{"compound": "IrCl2 + OH dissociation channel of the isolated IrCl2(OH) molecule", "method": "CCSD(T)//ωB97X-D3(BJ)", "remark": "not checked against measurements; a ground state's spin is unsure", "D_0 [eV]": 2.61}
{"compound": "the reaction H2O* + O* → 2 OH* on Mo/N-terminated β-Mo2N(001)", "method": "harmonic transition-state theory on optB88-vdW//rev-vdW-DF2", "remark": "the same calculation in rev-vdW-DF2 missed its lab check on barriers; a lower minimum than the products' lies just after the saddle; no saddle, as the path falls straight to the products", "common logarithm of the rate constant of the back reaction in s⁻¹ per site, at 300 °C and unit coverages": 11.3}
{"compound": "Si3H8 adsorbed on Ni-terminated δ-Ni2Si(100) (axes b < a < c)", "method": "detailed balance with unit sticking on RPBE//rev-vdW-DF2", "remark": "the same calculation in rev-vdW-DF2 missed its lab check on binding energies; an adsorbate has partly split", "base-10 logarithm of the desorption rate constant in s⁻¹ at 200 °C": -4.6, "base-10 logarithm of the desorption rate constant in s⁻¹ at 300 °C": -0.5, "base-10 logarithm of the desorption rate constant in s⁻¹ at 400 °C": 2.4}
{"compound": "pair of neutral O and Pt atoms in vacuum", "system": "zero of energy at infinitely separated atoms, lowest electronic state obtained", "method": "scalar-relativistic LDA", "remark": "not checked against measurements; lacks spin-orbit coupling, which matters here", "potential energy of interaction with the atoms 0.8 Å apart [eV]": 155.8, "potential energy of interaction with the atoms 0.9 Å apart [eV]": 88.63, "potential energy of interaction with the atoms 1 Å apart [eV]": 49.38, "potential energy of interaction with the atoms 1.1 Å apart [eV]": 25.64, "potential energy of interaction with the atoms 1.2 Å apart [eV]": 11.18, "potential energy of interaction with the atoms 1.3 Å apart [eV]": 2.574}
{"compound": "amorphous GaZnO_x (Ga/Zn = 2/1)", "system": "Ga atom (bonded to 4 O at 1.82 to 1.86 Å), defect-free quenched configuration #2", "method": "r2SCAN meta-GGA", "remark": "such values missed their lab check; a learned potential made the glass", "gallium-71 quadrupolar coupling C_Q [MHz]": 7.4, "η_Q": 0.72}
{"compound": "Mo_i in amorphous Zn2SiO4", "system": "total charge +4, E_F halfway between the band edges, sample mean over cells with the metal at each cell's lowest-energy site", "method": "r2SCAN+rVV10 on r2SCAN geometries", "remark": "not checked against measurements; a learned potential made the glass", "heat of solution relative to bulk Mo [eV]": 0.43, "E_sol (ref. free Mo atom) [eV]": -5.56}
{"compound": "O vacancy near the amorphous SiO2/amorphous InGaZnO4 interface", "system": "0.8 Å into the amorphous InGaZnO4 from interface 1, total charge +1, reaction: H in the O vacancy → the vacancy + H on a nearby anion", "method": "HSE06 hybrid DFT", "remark": "one path at one site in one model; not checked against measurements", "forward energy barrier [eV]": 2.14, "E_a,rev [eV]": 0.19, "ΔE = E_final − E_initial [eV]": 1.95}
{"compound": "non-crystalline In–Ga–Zn oxide with [In]:[Ga]:[Zn] = 2:1:1", "system": "Zn atom (bonded to 4 O; 2.55 Å from the defect) at interstitial H (charge +1; as a hydroxyl; nearest metals Zn at 2.5 Å, In at 2.7 Å, In at 2.8 Å, In at 3.2 Å and In at 3.2 Å)", "method": "r2SCAN meta-GGA", "remark": "such values missed their lab check; a learned potential made the glass", "⁶⁷Zn quadrupole coupling constant (C_Q) [MHz]": 20.5, "η_Q": 0.79}